Calculated properties

| Crystal | Case | Method | Remark | Axial hyperfine parameter b of ⁹¹Zr (defined by A∥ = a + 2b) [MHz] |
|---|---|---|---|---|
| m-ZrO₂ | V_O-Cl_O, charge -2, spin 1/2, on the O site with 4 Zr at a mean 2.21 Å and the O site with 3 Zr at a mean 2.09 Å, about C1 symmetry, nucleus: Zr with 6 O at 2.08 to 2.28 Å, 3.28 Å from the atom with the most spin | DD-PBE0 on HSE06 geometries | hardly checked against measurements for such a metal; the orbital term is left out, and may be large; the isotropic part lacks core polarization | 4.26 |